Calculated properties

A neutral Te vacancy in 1T-NiTe2 in P-3m1 (27-atom cell) was studied in PBE+D3(BJ), where its average outward relaxation of the first-neighbor shell around the defect equals 0.166 Å and its displacement d_max of the most displaced host atom equals 0.170 Å. Neutral Rh on the P site (Rh_P) in antifluorite Rh2P (24 atoms/cell) was studied in GGA-PBEsol, where its average outward relaxation of the first-neighbor shell around the defect equals 0.104 Å and its displacement d_max of the most displaced host atom equals 0.104 Å.